Simulation summary

| Formula | Space group | System | Functional | Cleavage energy [J/m²] |
|---|---|---|---|---|
| MoVSeTe3 | C2/m | atomically thin sheet, number of layers: 4 | rVV10 | 0.49 |
| Sb2Te3 | P-3m1 | atomically thin sheet, number of layers: 2 | r2SCAN+D3(BJ) | 0.31 |
| CrSeBr | P3m1 | sheet, 1 layer | LDA | 0.17 |
| WMoS2Se2 | P2/m | atomically thin sheet, number of layers: 3 | rVV10 | 0.49 |
| MgMoF6 | C2/m | sheet, 2 layers | r2SCAN+D3(BJ)-ATM | 0.25 |
| MnSbTe | P3m1 | atomically thin sheet, number of layers: 3 | rVV10 | 0.78 |
| ZrPt4S5Se5 | Cm | sheet, 1 layer | r2SCAN+D3(BJ) | 0.39 |
| Sn2PtSe6 | P-31m | sheet, 2 layers | optB88-vdW | 0.36 |
| 2H-MoSSe | P63mc | atomically thin sheet, number of layers: 4 | PET-OMat-S+D3(BJ) (machine-learned potential) | 0.57 |
| VSe2 | Cmce | atomically thin sheet, number of layers: 2 | rVV10 | 0.46 |
| SbAsTe3 | Pnma | atomically thin sheet, 1 layer thick | r2SCAN+D3(BJ) | 0.37 |
| Sb6STe8 | Cm | sheet, 2 layers | PET-OMAD-S+D3(BJ) (machine-learned potential) | 0.78 |